* gas-phase EI fragmentation RhH(PF₃) + e⁻ → [Rh(PF₃)]⁺ + H + 2e⁻: ωB97M-V//ωB97X-D3(BJ) (remark: not checked against measurements; unsure, as CCSD(T) disagrees) thermochemical threshold energy at 0 K 10.39 eV
* the gas-phase dissociative ionization e⁻ + InMe2(NiPr2) → InMe(NiPr2)⁺ + CH3 + 2 e⁻: r2SCAN-D4//ωB97X-D3(BJ) (remark: not checked against measurements) thermochemical threshold energy at 0 K 7.96 eV
* the gas-phase dissociative ionization e⁻ + ZnH(OiPr) → ZnH⁺ + OiPr + 2 e⁻: B2GP-PLYP-D3(BJ)//ωB97X-D3(BJ) (remark: not checked against measurements) thermochemical threshold energy at 0 K 11.73 eV
* gas-phase EI fragmentation SiFI + e⁻ → [SiF]⁺ + I + 2e⁻: r2SCAN-D4//ωB97X-D3(BJ) (remark: not checked against measurements) thermochemical threshold energy at 0 K 10.70 eV
* the gas-phase dissociative electron attachment e⁻ + SnCl(NMe2) → Sn(NMe2)⁻ + Cl: B2GP-PLYP-D3(BJ)//ωB97X-D3(BJ) (remark: not checked against measurements) thermochemical threshold energy at 0 K 3.53 eV
* the gas-phase dissociative electron attachment e⁻ + Mg(OH)(OMe) → Mg(OH)⁻ + OCH3: B2GP-PLYP-D3(BJ)//ωB97X-D3(BJ) (remark: not checked against measurements) thermochemical threshold energy at 0 K 3.00 eV
* the gas-phase dissociative ionization e⁻ + GeMe2(tBu) → GeMe2⁺ + tBu + 2 e⁻: PBE0-D3(BJ)//ωB97X-D3(BJ) (remark: not checked against measurements) thermochemical threshold energy at 0 K 9.42 eV
* gas-phase EI fragmentation SOF₂ + e⁻ → [SF₂]⁺ + O + 2e⁻: PBE0-D3(BJ)//ωB97X-D3(BJ) (remark: not checked against measurements) thermochemical threshold energy at 0 K 15.40 eV